PBEsol gives CuCN (P6mm) a direction-averaged hole mass m_h (harmonic mean) of 2.094 m₀.

r2SCAN predicts that MgSnPbSe3 (I4mm) has a direction-averaged hole mass m_h (harmonic mean) of 0.204 m₀.

WC predicts that RhAuO2 (P63/mmc) has a direction-averaged hole mass m_h (harmonic mean) of 3.539 m₀.

r2SCAN gives V2CuScO7 (C2) (remark: doubtful) a direction-averaged hole mass m_h (harmonic mean) of 3.506 m₀.